DFT results

Formula; Symmetry; Functional; Unsigned quadrupole coupling constant (QCC) of Zr [MHz]; Highest ν_NQR(Zr) [MHz]
Mg2ZrPd9; #123; DFT (r2SCAN); 3.10; 0.931